Simulation summary

ZrPt2S2Se4 in P3m1, applied [11-20]–[1-100] shear of +4.5% by r²SCAN+D3(BJ) (remark: without LO-TO splitting) → ω_max(Γ) 326 cm-1
Ba3Ca in P4/mmm, lattice parameters set to Ba3Sr values by PBEsol → ⟨v_F⟩ 2.102 10⁵ m/s, polarization-averaged intraband plasma energy 2.184 eV, free-carrier plasma energy in the ab plane 2.155 eV, free-carrier plasma energy in the c direction 2.241 eV, direction-averaged ρλ 27.26 10⁻¹⁶ Ω m², basal-plane ρλ 28.33 10⁻¹⁶ Ω m²